Simulation summary

| Compound | Case | Theory | Remark | Result |
|---|---|---|---|---|
| amorphous SiO<sub>2</sub> film surface with an areal OH density of 4.1/nm² | reaction O-H* + AlH3(NMe3) → O-AlH2(NMe3)* + H2 (AlH3(NMe3) = trihydrido(trimethylamine)aluminium) at a full inhibitor layer of (dimethylamino)trimethylsilane (bound by SiMe3(NMe2) + H* → SiC3H9* + C2H7N; 2.8 per nm²), less one molecule per cell,, 1.45 nm² cell | r2SCAN+rVV10 | one patch of a glass that a learned potential made; the slab has a lower form | partial charge of the reacting Al atom at the transition state from Bader analysis 2.42 e |
| amorphous Al<sub>2</sub>O<sub>3</sub> film surface with an areal OH density of 7.2/nm² | reaction MoCl5 → MoCl4* + Cl* at a full inhibitor layer of octylphosphonic acid (bound by OctPO3H2 → OctPO3H2*; 4.5 per nm²), less one molecule per cell,, 1.11 nm² cell | r2SCAN+rVV10 | an unconfirmed saddle; one patch of a glass that a learned potential made; the reference layer relaxed to a lower form; the slab has a lower form | partial charge of the reacting Al atom at the transition state from Bader analysis 2.58 e; partial charge of the reacting O atom at the transition state from Bader analysis -1.21 e; partial charge of the reacting Mo atom at the transition state from Bader analysis 2.18 e; partial charge of the reacting Cl atom at the transition state from Bader analysis -0.65 e |